When the complex formed by N substituting for O and Zn substituting for In in bixbyite In2O3 (space group Ia-3, No. 206) (charge +2, spin 1, on the In site with 6 O at a mean 2.19 Å, about C1 symmetry, nucleus: In with 5 O at 2.09 to 2.18 Å, 2.68 Å from the atom with the most spin) is calculated with r2SCAN on HSE06 geometries (remark: the isotropic part lacks core polarization), the ¹¹⁵In isotropic hyperfine constant is -18.4 MHz and the axial component of the ¹¹⁵In hyperfine tensor, (A∥ − a_iso)/2 is 4.50 MHz.